Calculated properties

* Mg2HgCdTe4 in Pmn21, (010) surface: r2SCAN+rVV10 E_surf 0.29 J/m²
* C₄Mn₄Th(211) in No. 87: r2SCAN E_surf 1.56 J/m²
* Co₇Ge₃(110) in No. 12: r2SCAN E_surf 1.61 J/m²
* AgAlHg₆Te₈(001) in No. 111: r2SCAN+rVV10 E_surf 0.24 J/m²
* AlGaHf₂Mn₆Nb₂(101̄3) in No. 156: r2SCAN E_surf 2.23 J/m²
* Mn₂SiTi(110) in No. 139: r2SCAN E_surf 1.81 J/m²
* Mn₃Ni₂₄Si₅(110) in No. 221: r2SCAN E_surf 2.35 J/m²
* Hg₃MgTe₄(110) in No. 215: r2SCAN+rVV10 E_surf 0.31 J/m²
* CrS2 in P-3m1, (0001) surface: r2SCAN+rVV10 E_surf 0.29 J/m²
* Si₆Sr(111) in No. 63: r2SCAN E_surf 0.83 J/m²
* ZnGa6PbAs8 in F-43m, (210) surface: r2SCAN E_surf 0.85 J/m²
* Ba₃OSi(120) in No. 62: r2SCAN+rVV10 (remark: perhaps lowered by a distortion) E_surf 0.67 J/m²
* KNaW2O6 in P4/mmm, (001) surface: r2SCAN E_surf 1.12 J/m²
* AgAlCuFeTe₄(101) in No. 25: r2SCAN+rVV10 (remark: may be polar) E_surf 0.45 J/m²
* BaO₆Ra₂W(100) in No. 225: r2SCAN (remark: perhaps lowered by a distortion) E_surf 0.68 J/m²
* K₁₁O₁₆P₄Rb₃Se₃(120) in No. 1: r2SCAN (remark: perhaps lowered by a distortion) E_surf 0.38 J/m²
* Mo₂O₃(0001) in No. 167: r2SCAN E_surf 3.29 J/m²
* NaSrNbVO6 in P21, (001) surface: r2SCAN E_surf 0.93 J/m²
* CdZn2TeSe2 in Cmc21, (010) surface: r2SCAN+rVV10 E_surf 0.43 J/m²
* CdCs₂Se₃(010) in No. 9: r2SCAN+rVV10 E_surf 0.19 J/m²
* AgCuGeTe₄Zn(102) in No. 82: r2SCAN+rVV10 E_surf 0.45 J/m²
* LiCd2AlTe4 in I-4, (103) surface: r2SCAN E_surf 0.39 J/m²
* Ti3BeO in Cmcm, (010) surface: r2SCAN E_surf 2.02 J/m²
* N₂STi₂(0001) in No. 194: r2SCAN E_surf 0.77 J/m²